DFT results

## gas-phase dissociation TaCl4(NEt2)⁺ → TaCl4 + NEt2⁺ (rearranged)
ωB97M-V//ωB97X-D3(BJ) results
remark: not checked against measurements; the ion is at best metastable
D(0 K): -0.07 eV

## the gas-phase dissociation TaO(OH)2⁺ → TaO(OH)⁺ + OH
ωB97M-V//ωB97X-D3(BJ) results
remark: not checked against measurements
D(0 K): 5.37 eV

## GeH₂(OH)₂⁻(g) → GeH₂(OH)(g) + OH⁻(g)
ωB97M-V//ωB97X-D3(BJ) results
remark: not checked against measurements; the ion is at best metastable
D(0 K): 2.10 eV

## gas-phase dissociation InCl2(NMe3)⁻ → InCl(NMe3)⁻ + Cl
ωB97M-V//ωB97X-D3(BJ) results
remark: not checked against measurements
D(0 K): 4.94 eV

## gas-phase dissociation GeMe(OMe)2⁻ → GeMe(OMe)⁻ + OCH3
ωB97M-V//ωB97X-D3(BJ) results
remark: not checked against measurements
D(0 K): 3.75 eV

## IrOF₂⁺ formation from gaseous IrO₂F₂⁺ by neutral loss of O
ωB97M-V//ωB97X-D3(BJ) results
remark: not checked against measurements
D(0 K): 2.53 eV

## ZrF₃(OH)⁻(g) → ZrF₃(g) + OH⁻(g)
ωB97M-V//ωB97X-D3(BJ) results
remark: not checked against measurements
D(0 K): 4.02 eV

## gas-phase fragmentation of the PtOBr₂⁻ anion to PtBr₂⁻ and atomic oxygen
ωB97M-V//ωB97X-D3(BJ) results
remark: not checked against measurements
D(0 K): 2.61 eV

## gas-phase dissociation SiMe3(NEtMe)⁺ → SiMe2(NEtMe)⁺ + CH3
ωB97M-V//ωB97X-D3(BJ) results
remark: not checked against measurements
D(0 K): 1.75 eV

## the gas-phase dissociation Zr(iPr)(OMe)3⁻ → Zr(iPr)(OMe)2⁻ + OCH3
ωB97M-V//ωB97X-D3(BJ) results
remark: not checked against measurements; the ion is at best metastable
D(0 K): 4.33 eV

## the gas-phase dissociation SiHMe2⁺ → SiHMe⁺ + CH3
ωB97M-V//ωB97X-D3(BJ) results
remark: not checked against measurements
D(0 K): 4.37 eV

## CFCl⁺ → F⁺ + CCl in the gas phase
ωB97M-V//ωB97X-D3(BJ) results
remark: not checked against measurements
D(0 K): 12.33 eV

## gas-phase dissociation TaEt⁻ → Ta + C2H5⁻
ωB97M-V//ωB97X-D3(BJ) results
remark: not checked against measurements; an atom's spin-orbit lowering may be too small
D(0 K): 2.97 eV

## gas-phase dissociation ZrF4(PH3)⁺ (in loosely held pieces) → ZrF3(PH3)⁺ + F
ωB97M-V//ωB97X-D3(BJ) results
remark: not checked against measurements
D(0 K): 3.21 eV

## gas-phase dissociation ScH2(OH)⁺ (rearranged) → ScH2 + OH⁺
ωB97M-V//ωB97X-D3(BJ) results
remark: not checked against measurements
D(0 K): 11.37 eV

## the gas-phase dissociation HOCO⁺ → CO⁺ + OH, parent molecule: hydroxyformyl radical
ωB97M-V//ωB97X-D3(BJ) results
remark: not checked against measurements
D(0 K): 7.27 eV

## loss of Cl⁻ from gaseous MoOCl₄⁻ to give MoOCl₃
ωB97M-V//ωB97X-D3(BJ) results
remark: not checked against measurements
D(0 K): 2.89 eV

## the gas-phase dissociation MoMeF4⁺ → MoF4⁺ + CH3
ωB97M-V//ωB97X-D3(BJ) results
remark: not checked against measurements; a ground state's spin is unsure
D(0 K): 1.99 eV

## CO elimination from gaseous Mo(C₄H₆)(CO)₃⁺ yielding Mo(C₄H₆)(CO)₂⁺, ligand: butadiene
ωB97M-V//ωB97X-D3(BJ) results
remark: not checked against measurements; far from the other functionals; a ground state's spin is unsure
D(0 K): 1.47 eV

## CH₃ elimination from gaseous CF₃CF₂CH₃⁺ yielding C₂F₅⁺, parent molecule: 1,1,1,2,2-pentafluoropropane
ωB97M-V//ωB97X-D3(BJ) results
remark: not checked against measurements
D(0 K): 2.01 eV

## gas-phase Cr–Cl bond cleavage in CrCl⁻ yielding Cr⁻ + Cl
ωB97M-V//ωB97X-D3(BJ) results
remark: not checked against measurements; a ground state's spin is unsure
D(0 K): 4.40 eV

## the gas-phase dissociation MgClBr⁺ → MgBr⁺ + Cl
ωB97M-V//ωB97X-D3(BJ) results
remark: not checked against measurements
D(0 K): 1.64 eV

## gas-phase dissociation dmamp⁺ (rearranged) → (CH3)2NCH2C(CH3)2 + O⁺, parent molecule: 1-dimethylamino-2-methyl-2-propoxyl radical
ωB97M-V//ωB97X-D3(BJ) results
remark: not checked against measurements; unsure, as CCSD(T) disagrees
D(0 K): 13.10 eV

## gas-phase fragmentation of the SeH(SiH₃)⁻ anion to Se(SiH₃)⁻ and atomic hydrogen
ωB97M-V//ωB97X-D3(BJ) results
remark: not checked against measurements; the ion is at best metastable
D(0 K): 0.33 eV